First-principles data

WO(P$_2$O$_7$) (C2/m, monoclinic), Cl-for-O substitution (ClO), most favourable growth environment for this defect, position 4i, (x, y, z) = (0.01, 0, 0.76) | r²SCAN+rVV10 with HSE06 band edges (remark: further charges may be stable) | E$_{form}$ at the VBM (q = 0): 0.12 eV
La$_4$N$_2$Se$_3$ (C2/c, monoclinic), Se on the N site (SeN), optimal growth conditions for forming the defect | r²SCAN+rVV10 with HSE06 band edges (remark: further charges may be stable) | E$_{form}$ at the VBM (q = +1): -0.34 eV | E$_{form}$ at the VBM (q = 0): 2.01 eV
barium zinc diphosphate (BaZnP$_2$O$_7$) (P$\bar{1}$, triclinic), interstitial Ba (Ba$_\text{i}$), optimal growth conditions for forming the defect | r²SCAN with HSE06 band edges (remark: further charges may be stable) | E$_{form}$ at the VBM (q = +2): -1.22 eV | E$_{form}$ at the VBM (q = +1): 2.15 eV | E$_{form}$ at the VBM (q = 0): 6.61 eV
scandium tellurate (Sc$_2$TeO$_6$) (P4$_2$/mnm, tetragonal), Cl-for-O substitution (ClO), defect at 4f (0.29, 0.29, 0), synthesis conditions under which it forms most readily | r²SCAN with HSE06 band edges (remark: further charges may be stable) | E$_{form}$ at the VBM (q = +1): 0.71 eV
NaTa3O8 (Ibam), W on Ta's site, site 8j at 0.24 0.26 0, in the growth that favours it most | r²SCAN with HSE06 band edges | E$_{form}$ at the VBM (q = +1): -2.63 eV | E$_{form}$ at the VBM (q = 0): 0.77 eV | E$_{form}$ at the VBM (q = -1): 4.80 eV
molybdic anhydride (MoO$_3$) (Pna2$_1$, orthorhombic), Nb-for-Mo substitution (NbMo), optimal growth conditions for forming the defect | r²SCAN with HSE06 band edges | E$_{form}$ at the VBM (q = +3): -2.05 eV | E$_{form}$ at the VBM (q = +2): -1.10 eV | E$_{form}$ at the VBM (q = 0): 2.11 eV | E$_{form}$ at the VBM (q = -1): 2.98 eV
Li4TaNb3O12 (R3), Ti on Nb's site, site 3a at 0 0 0.86, in the growth that favours it most | r²SCAN with HSE06 band edges | E$_{form}$ at the VBM (q = +3): -1.93 eV | E$_{form}$ at the VBM (q = +2): -0.86 eV | E$_{form}$ at the VBM (q = 0): 1.99 eV | E$_{form}$ at the VBM (q = -1): 3.02 eV
Ba$_2$OTe (P4/nmm, tetragonal), interstitial Te (Te$_\text{i}$), optimal growth conditions for forming the defect | r²SCAN+rVV10 with HSE06 band edges (remark: further charges may be stable) | E$_{form}$ at the VBM (q = +2): 1.23 eV | E$_{form}$ at the VBM (q = +1): 1.69 eV
cubic yttrium sesquioxide (Ia$\bar{3}$, cubic), C-for-Y substitution (CY), 24d site (0.28, 0, 0.25), growth conditions most favorable to the defect | r²SCAN with HSE06 band edges | E$_{form}$ at the VBM (q = +1): 0.60 eV | E$_{form}$ at the VBM (q = 0): 4.96 eV | E$_{form}$ at the VBM (q = -1): 7.81 eV | E$_{form}$ at the VBM (q = -2): 12.90 eV | E$_{form}$ at the VBM (q = -3): 18.04 eV
titanite-type CaGe2O5 (C2/c), Al on Ge's site, site 4a at 0 0 0, in the growth that favours it most | r²SCAN with HSE06 band edges (remark: further charges may be stable) | E$_{form}$ at the VBM (q = 0): 1.45 eV | E$_{form}$ at the VBM (q = -1): 3.13 eV
BaHgSe$_2$ (Pmc2$_1$, orthorhombic), Mn-for-Hg substitution (MnHg), Wyckoff site 2b, x = 0.5, y = 0.14, z = 0.51, growth conditions minimizing the defect formation energy | r²SCAN+rVV10 with HSE06 band edges | E$_{form}$ at the VBM (q = +3): -0.14 eV | E$_{form}$ at the VBM (q = +2): -0.20 eV | E$_{form}$ at the VBM (q = +1): -0.12 eV | E$_{form}$ at the VBM (q = 0): 0.22 eV
Mg$_3$Nb$_2$O$_8$ (Cmce, orthorhombic), Ti-for-Nb substitution (TiNb), optimal growth conditions for forming the defect | r²SCAN with HSE06 band edges | E$_{form}$ at the VBM (q = +2): 0.71 eV | E$_{form}$ at the VBM (q = 0): 1.60 eV | E$_{form}$ at the VBM (q = -1): 3.34 eV
MgCdO2 (R-3m), Cl on O's site, in the growth that favours it most | r²SCAN with HSE06 band edges (remark: further charges may be stable) | E$_{form}$ at the VBM (q = +1): -0.24 eV
aluminium orthovanadate (AlVO$_4$) (P$\bar{1}$, triclinic), Cr-for-vanadium substitution (Cr$_\text{V}$), most favourable growth environment for this defect, position 2i, (x, y, z) = (0.48, 0.2, 0.38) | r²SCAN with HSE06 band edges | E$_{form}$ at the VBM (q = +1): -1.30 eV | E$_{form}$ at the VBM (q = 0): 1.23 eV | E$_{form}$ at the VBM (q = -1): 4.78 eV
Ba₃Sc₄O₉ (barium scandium oxide) (R3̄m), Sm replacing Sc, 6c site (0, 0, 0.16), most favorable growth conditions for this defect | r²SCAN with HSE06 band edges (remark: further charges may be stable) | E$_{form}$ at the VBM (q = 0): 0.48 eV
SrLaAsSe (R3m, rhombohedral), Mn-for-La substitution (MnLa), optimal growth conditions for forming the defect | r²SCAN+rVV10 with HSE06 band edges | E$_{form}$ at the VBM (q = +3): 0.93 eV